compound, symmetry, theory, result
Ac2SeSF2, P-3m1, r²SCAN, n-type DOS effective mass 0.41 mₑ; CB effective density of states at 300 K 6.5e+18 cm⁻³; ΔE to next CB 1.65 eV; m_h* 0.99 mₑ; valence-band density-of-states effective mass 1.0 mₑ; hole effective density of states (Nv) at 300 K 2.6e+19 cm⁻³
YMnO3 (yttrium manganite), P21/c, r2SCAN+U, n-type DOS effective mass 2.4 mₑ; CB effective density of states at 300 K 9.3e+19 cm⁻³; ΔE to next CB (same spin) 0.06 eV; m_h* 2.8 mₑ; valence-band density-of-states effective mass 2.8 mₑ; hole effective density of states (Nv) at 300 K 1.2e+20 cm⁻³
YAuOTe, Cmme, r²SCAN, n-type DOS effective mass 1.2 mₑ; CB effective density of states at 300 K 3.2e+19 cm⁻³; ΔE to next CB 0.50 eV; m_h* 0.39 mₑ; valence-band density-of-states effective mass 0.49 mₑ; hole effective density of states (Nv) at 300 K 8.7e+18 cm⁻³
TeO2 (tellurium dioxide), Pnma, r2SCAN+rVV10, n-type DOS effective mass 0.77 mₑ; CB effective density of states at 300 K 1.7e+19 cm⁻³; ΔE to next CB 0.36 eV; m_h* 2.4 mₑ; valence-band density-of-states effective mass 7.3 mₑ; hole effective density of states (Nv) at 300 K 4.9e+20 cm⁻³
MgNiO2, I41/amd, r2SCAN+U, n-type DOS effective mass 4.3 mₑ; CB effective density of states at 300 K 2.2e+20 cm⁻³; ΔE to next CB (same spin) 0.06 eV; m_h* 1.8 mₑ; valence-band density-of-states effective mass 7.5 mₑ; hole effective density of states (Nv) at 300 K 5.2e+20 cm⁻³
BaSn2F11, Cmmm, r²SCAN, n-type DOS effective mass 21 mₑ; CB effective density of states at 300 K 2.4e+21 cm⁻³; ΔE to next CB (same spin) 3.45 eV; ΔE from CBM to opposite-spin CBM 3.46 eV; m_h* 5.4 mₑ; valence-band density-of-states effective mass 6.5 mₑ
Ba2ZnZrSe5, Cmc21, r2SCAN+rVV10, n-type DOS effective mass 0.97 mₑ; CB effective density of states at 300 K 2.4e+19 cm⁻³; ΔE to next CB 0.18 eV; m_h* 1.3 mₑ; valence-band density-of-states effective mass 1.5 mₑ; hole effective density of states (Nv) at 300 K 4.4e+19 cm⁻³
C12H7NO3, P-1, r2SCAN+rVV10, n-type DOS effective mass 5.0 mₑ; CB effective density of states at 300 K 2.8e+20 cm⁻³; ΔE to next CB 0.12 eV; m_h* 8.3 mₑ; valence-band density-of-states effective mass 8.5 mₑ; hole effective density of states (Nv) at 300 K 6.2e+20 cm⁻³
Pb2(SeO4)F2, C2/c, r²SCAN, n-type DOS effective mass 1.5 mₑ; CB effective density of states at 300 K 4.7e+19 cm⁻³; ΔE to next CB 0.42 eV; m_h* 1.3 mₑ; valence-band density-of-states effective mass 3.0 mₑ; hole effective density of states (Nv) at 300 K 1.3e+20 cm⁻³
SrMn(CO3)2, R-3, r2SCAN+U, n-type DOS effective mass 1.5 mₑ; CB effective density of states at 300 K 4.4e+19 cm⁻³; ΔE to next CB (same spin) 0.34 eV; m_h* 16 mₑ; valence-band density-of-states effective mass 19 mₑ; hole effective density of states (Nv) at 300 K 2e+21 cm⁻³
C2H14CuF8N2O4V2, P-1, r2SCAN+U+rVV10, n-type DOS effective mass 9.8 mₑ; CB effective density of states at 300 K 7.7e+20 cm⁻³; ΔE to next CB (same spin) 1.47 eV; ΔE from CBM to opposite-spin CBM 2.31 eV; m_h* 14 mₑ; valence-band density-of-states effective mass 11 mₑ
RbIn2AcCl6, R3, r2SCAN+rVV10, n-type DOS effective mass 4.1 mₑ; CB effective density of states at 300 K 2.1e+20 cm⁻³; ΔE to next CB 0.21 eV; m_h* 3.6 mₑ; valence-band density-of-states effective mass 3.9 mₑ; hole effective density of states (Nv) at 300 K 1.9e+20 cm⁻³
NaZrO(PO4), C2/c, r²SCAN, n-type DOS effective mass 2.2 mₑ; CB effective density of states at 300 K 8.2e+19 cm⁻³; ΔE to next CB 0.16 eV; m_h* 0.91 mₑ; valence-band density-of-states effective mass 9.3 mₑ; hole effective density of states (Nv) at 300 K 7.1e+20 cm⁻³
CuSb2Xe2F16, P21/c, r2SCAN+rVV10, n-type DOS effective mass 10 mₑ; CB effective density of states at 300 K 7.9e+20 cm⁻³; ΔE to next CB (same spin) 0.00 eV; ΔE from CBM to opposite-spin CBM 1.47 eV; m_h* 38 mₑ; valence-band density-of-states effective mass 11 mₑ
RbCeTa2O7, P4/mmm, r2SCAN+U, n-type DOS effective mass 1.3 mₑ; CB effective density of states at 300 K 3.5e+19 cm⁻³; ΔE to next CB (same spin) 0.18 eV; valence-band density-of-states effective mass 33 mₑ; hole effective density of states (Nv) at 300 K 4.7e+21 cm⁻³; separation of the two highest valence bands in the VBM spin channel 1.55 eV
Na3In(PO4)2, P21/c, r²SCAN, n-type DOS effective mass 0.52 mₑ; CB effective density of states at 300 K 9.5e+18 cm⁻³; ΔE to next CB 0.38 eV; m_h* 6.3 mₑ; valence-band density-of-states effective mass 7.2 mₑ; hole effective density of states (Nv) at 300 K 4.8e+20 cm⁻³
RbNa2CrH6, Pnnm, r²SCAN, n-type DOS effective mass 0.47 mₑ; CB effective density of states at 300 K 8.2e+18 cm⁻³; ΔE to next CB (same spin) 0.55 eV; ΔE from CBM to opposite-spin CBM 0.61 eV; valence-band density-of-states effective mass 30 mₑ; hole effective density of states (Nv) at 300 K 4.1e+21 cm⁻³
K2NpSnSe4, P2/m, r2SCAN+rVV10, n-type DOS effective mass 11 mₑ; CB effective density of states at 300 K 9.6e+20 cm⁻³; ΔE to next CB (same spin) 0.00 eV; m_h* 0.82 mₑ; valence-band density-of-states effective mass 1.1 mₑ; hole effective density of states (Nv) at 300 K 3e+19 cm⁻³
SrMgHgF6, P-31c, r²SCAN, n-type DOS effective mass 0.74 mₑ; CB effective density of states at 300 K 1.6e+19 cm⁻³; ΔE to next CB 0.60 eV; m_h* 19 mₑ; valence-band density-of-states effective mass 19 mₑ; hole effective density of states (Nv) at 300 K 2.1e+21 cm⁻³
Sr6Bi2O11, P1, r²SCAN, n-type DOS effective mass 0.62 mₑ; CB effective density of states at 300 K 1.2e+19 cm⁻³; ΔE to next CB 0.08 eV; m_h* 4.8 mₑ; valence-band density-of-states effective mass 5.3 mₑ; hole effective density of states (Nv) at 300 K 3.1e+20 cm⁻³
YCuSnS3, Cmcm, r²SCAN, n-type DOS effective mass 2.7 mₑ; CB effective density of states at 300 K 1.1e+20 cm⁻³; ΔE to next CB 0.19 eV; m_h* 0.97 mₑ; valence-band density-of-states effective mass 0.97 mₑ; hole effective density of states (Nv) at 300 K 2.4e+19 cm⁻³
KH2F3, C2/c, r²SCAN, n-type DOS effective mass 0.59 mₑ; CB effective density of states at 300 K 1.1e+19 cm⁻³; ΔE to next CB 3.22 eV; m_h* 19 mₑ; valence-band density-of-states effective mass 21 mₑ; hole effective density of states (Nv) at 300 K 2.4e+21 cm⁻³
NaCaCrCl6, P-31c, r2SCAN+U+rVV10, n-type DOS effective mass 12 mₑ; CB effective density of states at 300 K 1.1e+21 cm⁻³; ΔE to next CB (same spin) 0.00 eV; ΔE from CBM to opposite-spin CBM 1.29 eV; m_h* 6.6 mₑ; valence-band density-of-states effective mass 9.0 mₑ
C3H4N2S, Pbca, r2SCAN+rVV10, n-type DOS effective mass 2.9 mₑ; CB effective density of states at 300 K 1.2e+20 cm⁻³; ΔE to next CB 0.00 eV; m_h* 5.4 mₑ; valence-band density-of-states effective mass 4.9 mₑ; hole effective density of states (Nv) at 300 K 2.7e+20 cm⁻³